Within r2SCAN, C-site Ca (Ca_C) in 4H-SiC (Wyckoff 2b site, 4-fold coordinated by Si, mean neighbour distance 1.88 Å) (remark: the spin is unsure) is found to have a local magnetic moment on the Ca atom in charge state +3, within its PAW sphere of 0.07 μ_B, a local magnetic moment on the Ca atom in charge state +1, within its PAW sphere of 0.13 μ_B and a local magnetic moment on the Ca atom in charge state -1, within its PAW sphere of 0.15 μ_B. Ca at a substitutional site (Ca_Si) in diamond cubic Si was studied in r2SCAN, where its local magnetic moment on the Ca atom in charge state -1, within its PAW sphere equals 0.04 μ_B.